When a 2D form of TiS2 is calculated with HSEsol, the CBM depth below vacuum is 5.53 eV.
When a 2D form of SnMgO2 (+1% biaxial strain in its plane) is calculated with PBE, the CBM depth below vacuum is 2.76 eV.
When a 2D form of AlBAs2 is calculated with PBEsol, the CBM depth below vacuum is 3.72 eV.
When a 2D form of CaH4ZnO4 (+0.5% biaxial strain in its plane) is calculated with PBE, the CBM depth below vacuum is 1.53 eV.
When a 2D form of ZrTiS2Se2 (+2% uniaxial strain in its plane, at right angles to a shortest lattice vector, other dimensions held) is calculated with PBE, the CBM depth below vacuum is 5.52 eV.
When a 2D form of PbSeO3 (+1.5% biaxial strain in its plane) is calculated with r²SCAN+SOC, the CBM depth below vacuum is 2.37 eV.
We ran r²SCAN on a 2D form of InGaS2 (on the lattice of InGaSe2) (remark: doubtful) and found that its CBM depth below vacuum is 4.78 eV.
When a 2D form of AlOCl is calculated with WC, the CBM depth below vacuum is 1.77 eV.
We ran PBE on a 2D form of CuCl and found that its CBM depth below vacuum is 4.07 eV.
When a 2D form of GeBiInTe4 (-0.5% biaxial strain in its plane) is calculated with PBE (remark: doubtful), the CBM depth below vacuum is 4.47 eV.
We ran r²SCAN+D3(BJ) on a 2D form of BiScTe3 (remark: doubtful) and found that its CBM depth below vacuum is 3.40 eV.
We ran PBE on a sheet of HgPSeS2 (on the lattice of HgSbSeS2) and found that its CBM depth below vacuum is 4.33 eV.
We ran HSE06@PBE on a 2D form of Bi2Br3I3 (remark: doubtful) and found that its CBM depth below vacuum is 3.86 eV.
We ran r²SCAN on a 2D form of PbSb2Te4 and found that its CBM depth below vacuum is 4.15 eV.
When a 2D form of WS2 is calculated with PBE, the CBM depth below vacuum is 3.87 eV.
When a 2D form of GeTe (+1.5% biaxial strain in its plane) is calculated with HSE06@PBE, the CBM depth below vacuum is 3.23 eV.
When a 2D form of Hf2Pt2Se3S5 is calculated with AM05, the CBM depth below vacuum is 4.70 eV.
We ran LDA on a sheet of CrGeTe3 (-1.2% biaxial strain in its plane) and found that its CBM depth below vacuum is 4.90 eV.
We ran HSE06@PBE on a 2D form of Ga6TeS2Se3 (remark: doubtful) and found that its CBM depth below vacuum is 3.48 eV.
When a 2D form of SnSb2S2Te2 is calculated with HSE06@PBE (remark: doubtful), the CBM depth below vacuum is 4.75 eV.
We ran PBE on a 2D form of PbSnCl4 and found that its CBM depth below vacuum is 4.35 eV.
We ran HSE06 on a sheet of CdMgCl4 (+3.2% biaxial strain in its plane) and found that its CBM depth below vacuum is 3.51 eV.
We ran PW91 on a sheet of MoSe2 and found that its CBM depth below vacuum is 3.98 eV.
When a sheet of HfTiS6 is calculated with r²SCAN (remark: doubtful), the CBM depth below vacuum is 5.19 eV.